Computed values

Within HSE, Ag3BiSe4 (C2/m, monoclinic) is found to have a calculated energy gap of 0.00 eV.
ScTi5In2 (Amm2) was studied in r²SCAN, where its heat of formation equals -0.20 eV/atom.
Within r²SCAN+rVV10, Ag3SnCl8 (C222, orthorhombic) is found to have a number of electrons in occupied 4d states per Ag atom of 9.8, an occupied Ag 4d band center relative to the Fermi level of -2.52 eV, a number of electrons in occupied 5s states per Sn atom of 1.1, an occupied Sn 5s band center relative to the Fermi level of -9.15 eV, a number of electrons in occupied 5p states per Sn atom of 1.8 and a number of electrons in occupied 3p states per Cl atom of 5.4.
Li2ZnGeS4 (Pc, monoclinic) was studied in r²SCAN, where its C11 equals 87.5 GPa, its C12 equals 24.9 GPa, its C13 equals 26.9 GPa, its C22 equals 78.8 GPa, its C23 equals 36.1 GPa and its C33 equals 66.0 GPa.
Within r²SCAN+rVV10, Ca7LaN3 (P3m1, trigonal) is found to have a shear modulus of 11.9 GPa, a modulus of elasticity of 32.2 GPa, a ν of 0.35, a calculated density of 2.62 g cm⁻³, a bulk modulus of elasticity of 36.3 GPa and an A^U of 12.
Within r²SCAN, Ce5Mn2B6 (R-3m, rhombohedral) is found to have a mean Ce Bader volume of 25.4 Å3, a mean Mn Bader volume of 14.7 Å3 and a mean B Bader volume of 8.5 Å3.
Mn5Co3 (Cmmm, orthorhombic) was studied in r²SCAN, where its bare conduction-electron plasma energy Ep equals 2.55 eV, its unscreened plasma energy (minimum over polarisation directions) equals 2.48 eV, its first (lowest) plasmon energy equals 8.74 eV, its solar energy absorption of an opaque layer equals 43 %, its T_lum (film thickness 10 nm) equals 21 % and its spectral width of the indefinite-permittivity range equals 0.00 eV.
Mg2Ta2FeCoIr2 (P-4m2, tetragonal) was studied in r²SCAN, where its volume-specific absorption cross-section σ_abs/V of a small sphere in H₂O (400–700 nm) equals 8.8 μm²/μm³ and its volume-specific absorption cross-section σ_abs/V of a small sphere in H₂O (700–1350 nm) equals 5.4 μm²/μm³.